At the HSE03+SOC level, Ti2TaGe2(100) surface (space group No. 127) (10.2 Å film) shows a density of electronic states g(E) within roughly 0.2 eV on either side of the Fermi level of 0.643 states/eV per atom.

At the HSE level, the (010) surface of Na2CrF4 (space group P21/c) (18.7 Å film) shows an average nearest-neighbor distance ⟨dNN⟩ of 2.059 Å, a slab thickness between the outermost nuclei of 17.72 Å and a closest atom–atom distance of 1.974 Å.

According to r²SCAN, Ba2VS4 (space group No. 11) has a mean nearest-neighbour distance of S of 2.205 Å.

At the BLYP level, TiHf6Zr2 (space group Amm2) (remark: doubtful: it includes the strain energy of another functional's geometry) shows an E_f of 0.07 eV atom⁻¹.

According to GGA-PBEsol, Pd2Ni(001) surface (space group No. 139) (21.8 Å film) has a density of electronic states g(E) within roughly 0.2 eV on either side of the Fermi level of 1.491 states/eV per atom, a spin polarisation near the Fermi level of -69.02 % and a highest spin moment of any atom of 0.912 μ_B.

At the revTPSS level, the neutral Ge vacancy in Nb2Mn3Ge (space group No. 166) (24-atom cell) shows a density of electronic states g(E) within roughly 0.4 eV on either side of the Fermi level of 1.165 states/eV per atom, a spin polarisation near the Fermi level of 19.66 % and a highest spin moment of any atom of 1.868 μ_B.

At the vdW-DF3-opt2 level, the neutral Cl vacancy in ScHCl (space group No. 166) (24-atom cell) shows a density of electronic states g(E) within roughly 0.4 eV on either side of the Fermi level of 0.243 states/eV per atom.

At the MACE-MPA-0 (machine-learned potential) level, LaRhSi (space group P213) shows an E_f of -0.99 eV atom⁻¹.

According to GGA-PBEsol, substitutional Sb on the Sn site in Zr4NiSn (space group No. 124) (1 in 4) has a substitutional energy of -0.47 eV.

At the N12 level, YbIr(110) surface (space group No. 221) (9.3 Å film) (remark: doubtful: this method may have relaxed the cell to another structure than the given one) shows an electron work function of 2.45 eV.

According to r²SCAN, BaTiBi3 (space group No. 194) has a length of lattice vector a of 7.596 Å, a unit cell dimension c of 6.406 Å, a density of 8.426 g cm⁻³, an average nearest-neighbor distance ⟨dNN⟩ of 3.036 Å and a closest atom–atom distance of 2.847 Å.

According to HSE, HgZn2S2Se(11-20) surface (space group No. 156) (4.0 Å film) has a calculated VBM–CBM gap of 2.97 eV.

At the GGA-PBEsol level, a neutral Ca vacancy in CaIr2SiGe (space group P4/nmm) (30-atom cell) shows a density of electronic states g(E) within roughly 0.4 eV on either side of the Fermi level of 0.411 states/eV per atom.

According to r2SCAN-L, Cs2TlMnCl6 (space group No. 225) has a density of electronic states g(E) within roughly 0.4 eV on either side of the Fermi level of 0.178 states/eV per atom, a spin polarisation near the Fermi level of 99.28 % and a highest spin moment of any atom of 3.947 μ_B.

At the GGA-PBEsol level, Y3GeTe2(010) surface (space group No. 12) (19.0 Å film) shows a γ_surf of 1.40 J m⁻².

At the PBEsol+D3 level, SrAu2SnS4(010) surface (space group No. 23) (7.6 Å film) shows an ionization energy of 5.62 eV.

According to HSE, a neutral O interstitial in RaHfO3 (space group No. 221) (35-atom cell) has a calculated HOMO-LUMO energy gap ΔEHL of 3.007 eV, a total spin magnetic moment of the cell of 2 μ_B and a highest spin moment of any atom of 1.162 μ_B.

At the HSE level, substitutional Hf on the Cu site in chalcopyrite CuBSe2 (1 in 8) (remark: doubtful: the moment doesn't fit the electron count, so bands are partly filled on this k-mesh) shows a calculated largest energy gap near the Fermi level of 1.351 eV, a calculated HOMO-LUMO energy gap ΔEHL of 0.000 eV, a total spin magnetic moment of the cell of 1.25 μ_B and a highest spin moment of any atom of 0.663 μ_B.

At the GGA-PBEsol level, Ta2W2C3Si (space group No. 12) shows a calculated VBM–CBM gap of 0.00 eV.

According to r²SCAN, Pb4SnS5(100) surface (space group No. 87) (13.9 Å film) has an ionization energy of 4.33 eV.

According to r²SCAN, HfTi2AlN(110) surface (space group No. 63) (8.9 Å film) has an average nearest-neighbor distance ⟨dNN⟩ of 2.196 Å, a slab thickness between the outermost nuclei of 7.655 Å and a closest atom–atom distance of 1.922 Å.

At the MACE-MPA-0 (machine-learned potential) level, WMo2Ge6(100) surface (space group No. 69) (9.3 Å film) shows a γ_surf of 1.27 J m⁻².

According to GGA-PBEsol, Ta3NbP4 (space group Cm) has a density of electronic states g(E) within roughly 0.4 eV on either side of the Fermi level of 0.479 states/eV per atom and a ΔH_mix relative to TaP (Cmcm) and NbP (Cmcm) of -0.623 meV atom⁻¹.

According to r2SCAN+rVV10, a neutral Ge-on-Al antisite defect in Co2Al2Ge (space group No. 164) (30-atom cell, from the pure elements) has a formation energy of 0.27 eV.